Computed values

According to r²SCAN+rVV10, a film of ferroelectric orthorhombic ZrO2 (110) on CoSi2 (110) (remark: an idealized interface; this method failed its lab check) has an inverse interfacial capacitance density at fixed ionic positions of 0.8 m²/F and a clamped-ion EOT penalty of 0.3 Å.

At the r²SCAN+rVV10 level, a film of BaF2 (111) on WC (10-11) (remark: an idealized interface; this method failed its lab check) shows an inverse interfacial capacitance density at fixed ionic positions of -2.5 m²/F and a clamped-ion EOT penalty of -0.9 Å.

At the r²SCAN+rVV10 level, a film of ZnGa2O4 (110) on FeCo (110) (remark: carriers leaked into the film; an idealized interface; this method failed its lab check) shows an inverse interfacial capacitance density at fixed ionic positions of -2.5 m²/F and a clamped-ion EOT penalty of -0.9 Å.

According to r²SCAN+rVV10, a film of monoclinic Al2O3 (100) on Pt (100) (remark: an idealized interface; this method failed its lab check) has an inverse interfacial capacitance density at fixed ionic positions of -0.3 m²/F and a clamped-ion EOT penalty of -0.1 Å.

According to r²SCAN+rVV10, C2/m Al2O3(100) on P-6m2 WN(10-10) (remark: an idealized interface; this method failed its lab check) has an inverse interfacial capacitance density at fixed ionic positions of 0.8 m²/F and a clamped-ion EOT penalty of 0.3 Å.

According to r²SCAN+rVV10, a film of LaScO3 (100) on Fe (110) (remark: an idealized interface; this method failed its lab check) has an inverse interfacial capacitance density at fixed ionic positions of -1.1 m²/F and a clamped-ion EOT penalty of -0.4 Å.

According to r²SCAN+rVV10, P-3m1 La2O3(0001) on P63/mmc Ru(0001) (remark: an idealized interface; this method failed its lab check) has an inverse interfacial capacitance density at fixed ionic positions of -0.8 m²/F and a clamped-ion EOT penalty of -0.3 Å.

According to r²SCAN+rVV10, a film of tetragonal ZrO2 (100) (distorted by relaxation) on Au (110) (remark: an idealized interface; this method failed its lab check) has an inverse interfacial capacitance density at fixed ionic positions of 2.4 m²/F and a clamped-ion EOT penalty of 0.8 Å.